compound & symmetry & functional & result \\
\hline
Mn4CuAlC2 & P-6m2 & DFT (r2SCAN) & ħω_p 1.71 eV; root-mean-square Fermi velocity 2.36 ×10⁵ m/s; ρ·λ 42.6 ×10⁻¹⁶ Ω m²; plasma frequency along the direction where it is lowest 1.18 eV; largest principal value of ω$_{p}$ 1.92 eV; ρλ along the most favorable axis 32.8 ×10⁻¹⁶ Ω m² \\
AlMnY & Imma & DFT (r2SCAN) & energy width ΔE of the hyperbolic window 0.00 eV; ⟨ε$_{2}$^inter⟩ (800–2500 nm) 32 \\
Na4Ce3PmS8 & R-3m & DFT (r2SCAN) & average volume per atom 25 Å3/atom \\
pyrochlore Hg$_{2}$Cu$_{2}$SF$_{6}$ & - & DFT (r2SCAN) & 450 nm reflectance 9 %; 550 nm reflectance 7 %; 633 nm reflectance 9 %; 650 nm reflectance 9 % \\